{"compound": "Ge1 Nb2 Sc2 Sn1", "space_group": "Imma", "method": "TM", "remark": "doubtful: the cell and its end members may not have kept one structure", "mixing enthalpy with respect to P4/nmm ScNbGe and P4/nmm ScNbSn [meV/atom]": 26.61}